Simulation summary

According to GGA-PBEsol, the (11-20) face of CuPt-ordered GaAs<sub>0.5</sub>Sb<sub>0.5</sub> (space group R3m, no. 160) (film 4.2 angstroms in thickness) has an electron affinity of 3.83 eV. At the GGA-PBEsol level, the (11-20) face of ordered Ga<sub>0.5</sub>Al<sub>0.5</sub>N (space group P3m1, no. 156) (film 9.4 angstroms in thickness) shows an electron affinity of 3.39 eV. At the HSEsol level, the (010) surface of NaLi2Sc3N3Cl3 (space group Cm) (15.0 Å film) shows an electron affinity of 1.74 eV. At the GGA-PBEsol level, a 2D sheet of 3R-MoS<sub>2</sub> (number of layers: 5) (remark: doubtful) shows an electron affinity of 4.61 eV. In the lab, MoS2 (P63/mmc) shows an electron affinity of 4 eV. At the r²SCAN level, the (001) face of galena (PbS) (space group Fm-3m, no. 225) (film 15.0 angstroms in thickness) shows an electron affinity of 3.42 eV. Experimentally, PbS (Fm-3m) has an electron affinity of 4.6 eV (300 K). At the GGA-PBE level, a sheet of Bi3Sb3Se4Te5 (remark: doubtful) shows an electron affinity of 4.39 eV. According to PBE+D3(BJ), a 2D sheet of ordered WSe<sub>1.75</sub>S<sub>0.25</sub> (space group R3m, no. 160) (number of layers: 2) (remark: doubtful) has an electron affinity of 3.54 eV. According to LDA, a 2D sheet of Mg<sub>2</sub>SiSe<sub>6</sub>S (space group R3, no. 146) (number of layers: 2) (remark: doubtful) has an electron affinity of 5.27 eV. According to HSE06@PBE, a 2D sheet of ordered Sn<sub>0.5</sub>Ge<sub>0.5</sub>Se (space group P2<sub>1</sub>/m, no. 11) (1L) has an electron affinity of 3.76 eV. According to GGA-PBE, the (0001) face of lonsdaleite Si (15.9 Å slab, dangling bonds saturated with H) has an electron affinity of 3.85 eV. According to r²SCAN, the (100) face of In<sub>2</sub>Al<sub>2</sub>S<sub>5</sub>O (space group C2, no. 5) (film 18.1 angstroms in thickness) has an electron affinity of 4.60 eV. According to HSE06@PBE, the (100) face of Ga<sub>2</sub>AlSb<sub>3</sub> (space group I-4m2, no. 119) (film 4.4 angstroms in thickness) has an electron affinity of 3.68 eV. At the LAK level, the (10-10) face of wurtzite AlP (space group P6<sub>3</sub>mc, no. 186) (film 13.4 angstroms in thickness) shows an electron affinity of 3.71 eV. According to HSEsol, neutral Ga on the Se site (GaSe) in a sheet of GaSe (supercell size: 36 atoms) (remark: doubtful) has an electron affinity of 4.91 eV. According to LDA, the (001) surface of ScGaO3 (space group Pnma) (7.5 Å film) has an electron affinity of 4.15 eV. At the PBE+U level, manganese(II) tungstate (001) (space group P2/c, monoclinic) (t_film = 7.5 Å) shows an electron affinity of 4.30 eV. At the GGA-PBE level, the (11-20) face of akimotoite (MgSiO<sub>3</sub>) (space group R-3, no. 148) (film 9.6 angstroms in thickness) shows an electron affinity of 3.19 eV. According to GGA-PBE, a 2D sheet of HfSSe has an electron affinity of 5.13 eV. According to rSCAN, a 2D sheet of aluminum trichloride (space group C2/m, monoclinic) (thickness 1 layer) has an electron affinity of 2.06 eV. At the GGA-PBE level, a sheet of SnBiSbTe4 (space group R3m) (2 layers) (remark: doubtful) shows an electron affinity of 4.29 eV. According to GGA-PBEsol, the (010) surface of HfMoO5 (space group Cm) (3.8 Å film) has an electron affinity of 4.30 eV. At the GGA-PBE level, a (0001) slab of Rh<sub>2</sub>S<sub>3</sub> (thickness ≈ 8 Å, In substituted for the outermost Rh) shows an electron affinity of 4.30 eV. At the r²SCAN level, the (11-20) face of YScInN<sub>3</sub> (space group P3m1, no. 156) (film 8.3 angstroms in thickness) shows an electron affinity of 2.54 eV. According to GGA-PBE, the (11-20) surface of SnSi3 (space group P3m1) (6.1 Å film, hydrogen-capped) has an electron affinity of 3.14 eV.